DFT results

Within r²SCAN, Zr3Nb2Ge3 (space group P63/mcm) (face: (0 0 1), rich: Ge) is found to have a surface energy of the most stable (001) termination in the Ge-rich limit of 1.57 J m⁻² and a work function Φ of the lowest-energy (001) surface termination at the Ge-rich limit of 3.92 eV.